Task: estimate the r2SCAN result for Nb2Hf2CN2 (space group Imm2, no. 44).
Answer: formation energy from the elements -1.2 eV per atom

Q: What does r2SCAN+SOC give for RuSi (space group Pnma, no. 62)?
A: The volume per atom is 13 A^3/atom.